## amorphous gallium zinc oxide with an atomic Ga:Zn ratio of 2:1, O atom (bonded to 2 Ga and 1 Zn; 2.65 Å from the defect) at an O vacancy holding one H (charge -1; as H on metal; the missing O was bonded to 3 Ga; nearest metals Ga at 1.5 Å, Ga at 1.7 Å, Ga at 2.1 Å, Zn at 3.6 Å and Ga at 3.6 Å)
LAK on r²SCAN geometries results
remark: such values missed their lab check; a learned potential made the glass; metals trap two of the electrons
NQCC C_Q for ¹⁷O: 5.00 MHz

## amorphous gallium zinc oxide with an atomic Ga:Zn ratio of 1:5, O atom (bonded to 1 Ga and 2 Zn; 2.99 Å from the defect) at interstitial H (charge -1; as H on metal; nearest metals Zn at 1.7 Å, Zn at 1.8 Å, Zn at 2.9 Å, Zn at 3.0 Å and Ga at 3.1 Å)
DFT (r2SCAN) results
remark: such values missed their lab check; a learned potential made the glass; usually not the lowest form at this charge
NQCC C_Q for ¹⁷O: 4.57 MHz
electric field gradient asymmetry parameter: 0.76

## amorphous indium zinc oxide with an atomic In:Zn ratio of 1:3, O atom (bonded to 2 In and 2 Zn; 2.65 Å from the defect) at an O vacancy holding one H (charge +1; as H on metal; the missing O was bonded to 1 In and 3 Zn; nearest metals Zn at 1.7 Å, Zn at 2.2 Å, In at 2.2 Å, Zn at 2.5 Å and Zn at 3.2 Å)
LAK on r²SCAN geometries results
remark: such values missed their lab check; a learned potential made the glass
NQCC C_Q for ¹⁷O: 1.44 MHz

## amorphous indium gallium oxide with an atomic In:Ga ratio of 2:1, O atom (bonded to 2 In and 1 Ga at 1.84 to 2.21 Å), sample 5, generated by quenching, no defect introduced
r²SCAN with semicore states results
remark: such values missed their lab check; a learned potential made the glass
NQCC C_Q for ¹⁷O: 5.39 MHz

## amorphous In-Ga-Zn-O (In:Ga:Zn = 3:2:1), O atom (bonded to 1 In, 1 Ga and 2 Zn; 3.24 Å from the defect) at interstitial H (charge -1; as H on metal; nearest metals In at 1.8 Å, In at 1.9 Å, Zn at 3.0 Å, In at 3.2 Å and Ga at 3.2 Å)
HSE06 on r²SCAN geometries results
remark: such values missed their lab check; a learned potential made the glass; usually not the lowest form at this charge; includes a lasting rearrangement of the glass
NQCC C_Q for ¹⁷O: 2.35 MHz

## amorphous indium gallium oxide with an atomic In:Ga ratio of 1:2, O atom (bonded to 3 In; 3.01 Å from the defect) at an O vacancy holding one H (charge +1; as H on metal; the missing O was bonded to 3 Ga; nearest metals Ga at 1.6 Å, Ga at 2.8 Å, Ga at 2.9 Å, In at 3.1 Å and Ga at 3.5 Å)
LAK on r²SCAN geometries results
remark: such values missed their lab check; a learned potential made the glass
NQCC C_Q for ¹⁷O: 5.28 MHz

## amorphous indium zinc oxide with an atomic In:Zn ratio of 1:2, O atom (bonded to 1 In and 3 Zn; 3.45 Å from the defect) at interstitial H (charge +1; as a hydroxyl; nearest metals Zn at 2.3 Å, Zn at 2.4 Å, Zn at 2.6 Å, Zn at 2.6 Å and Zn at 2.6 Å)
DFT (r2SCAN) results
remark: such values missed their lab check; a learned potential made the glass
NQCC C_Q for ¹⁷O: 1.67 MHz
electric field gradient asymmetry parameter: 0.35

## amorphous Ga2O3, O atom (bonded to 3 Ga; 3.25 Å from the defect) at an O vacancy (charge +2; the missing O was bonded to 3 Ga; nearest metals Ga at 1.6 Å, Ga at 2.5 Å, Ga at 2.7 Å, Ga at 3.2 Å and Ga at 3.3 Å)
DFT (r2SCAN) results
remark: such values missed their lab check; a learned potential made the glass
NQCC C_Q for ¹⁷O: 5.29 MHz
electric field gradient asymmetry parameter: 0.35

## amorphous In-Zn oxide (In:Zn = 1:5), O atom (bonded to 1 In and 3 Zn; 2.77 Å from the defect) at interstitial H (charge +1; as a hydroxyl; nearest metals Zn at 2.3 Å, Zn at 2.4 Å, Zn at 2.5 Å, Zn at 2.6 Å and Zn at 3.1 Å)
HSE06 on r²SCAN geometries results
remark: such values missed their lab check; a learned potential made the glass
NQCC C_Q for ¹⁷O: 2.13 MHz

## amorphous indium zinc oxide with an atomic In:Zn ratio of 1:1, O atom (bonded to 3 In; 3.02 Å from the defect) at an O vacancy holding one H (charge +1; as H on metal; the missing O was bonded to 1 In and 2 Zn; nearest metals Zn at 1.8 Å, Zn at 1.9 Å, In at 2.4 Å, In at 3.4 Å and Zn at 3.5 Å)
LAK on r²SCAN geometries results
remark: such values missed their lab check; a learned potential made the glass
NQCC C_Q for ¹⁷O: 5.38 MHz

## amorphous In-Ga-Zn-O (In:Ga:Zn = 2:1:2), O atom (bonded to 1 In and 3 Zn; 3.36 Å from the defect) at interstitial H (charge -1; as a hydroxyl; nearest metals Zn at 2.4 Å, Zn at 2.5 Å, In at 2.7 Å, In at 2.9 Å and In at 3.0 Å)
DFT (r2SCAN) results
remark: such values missed their lab check; a learned potential made the glass; it may ionize in a larger cell; metals trap two of the electrons, and in HSE06 such forms are almost never as stable as charge +1; includes a lasting rearrangement of the glass
NQCC C_Q for ¹⁷O: -2.92 MHz
electric field gradient asymmetry parameter: 0.76

## amorphous indium gallium oxide with an atomic In:Ga ratio of 1:1, O atom (bonded to 2 In and 1 Ga; 2.54 Å from the defect) at an O vacancy (charge +2; the missing O was bonded to 3 In; nearest metals In at 2.7 Å, In at 2.7 Å, Ga at 2.8 Å, In at 2.9 Å and In at 3.2 Å)
HSE06 on r²SCAN geometries results
remark: such values missed their lab check; a learned potential made the glass
NQCC C_Q for ¹⁷O: 5.42 MHz

## amorphous In-Ga-Zn-O (In:Ga:Zn = 2:1:3), O atom (neighbours Ga at 1.89 Å (which has 4 O), Zn at 1.96 Å (4 O), Zn at 2.07 Å (4 O), In at 2.38 Å (3 O); 3.18 Å from the defect) at an O vacancy (charge 0; the missing O was bonded to 2 In and 2 Zn; nearest metals In at 1.6 Å, Zn at 1.8 Å, In at 2.3 Å, Zn at 2.5 Å and Zn at 3.4 Å)
LAK on r²SCAN geometries results
remark: such values missed their lab check; a learned potential made the glass; the sign means little, as η is near 1
NQCC C_Q for ¹⁷O: -1.67 MHz
electric field gradient asymmetry parameter: 0.90

## amorphous indium zinc oxide with an atomic In:Zn ratio of 2:1, O atom (bonded to 3 In and 1 Zn; 2.67 Å from the defect) at an O vacancy with one H 2.5 Å away (charge -1; as H on metal; the missing O was bonded to 4 In; the metals nearest to the vacant site are In at 1.6 Å, In at 1.9 Å, In at 2.4 Å, In at 2.6 Å and Zn at 3.6 Å)
HSE06 on r²SCAN geometries results
remark: such values missed their lab check; a learned potential made the glass; it may ionize in a larger cell; metals trap two of the electrons, and in HSE06 such forms are almost never as stable as charge +1; the sign means little, as η is near 1
NQCC C_Q for ¹⁷O: 1.79 MHz

## amorphous gallium zinc oxide with an atomic Ga:Zn ratio of 1:2, O atom (neighbours Ga at 1.84 Å (which has 4 O), Zn at 1.89 Å (4 O), Zn at 1.92 Å (4 O); H at 2.26 Å; 2.26 Å from the defect) at interstitial H (charge -1; as H on metal; nearest metals Ga at 1.5 Å, Ga at 2.6 Å, Zn at 2.9 Å, Zn at 3.0 Å and Ga at 3.1 Å)
LAK on r²SCAN geometries results
remark: such values missed their lab check; a learned potential made the glass; usually not the lowest form at this charge; includes a lasting rearrangement of the glass
NQCC C_Q for ¹⁷O: 5.14 MHz
electric field gradient asymmetry parameter: 0.51

## amorphous In-Ga-Zn-O (In:Ga:Zn = 10:1:1), O atom (bonded to 4 In; 2.50 Å from the defect) at interstitial H (charge -1; as H on metal; nearest metals Zn at 1.8 Å, In at 1.9 Å, In at 2.9 Å, In at 3.3 Å and In at 3.4 Å)
HSE06 on r²SCAN geometries results
remark: such values missed their lab check; a learned potential made the glass; the structure isn't a minimum in HSE06; usually not the lowest form at this charge; the sign means little, as η is near 1
NQCC C_Q for ¹⁷O: 2.31 MHz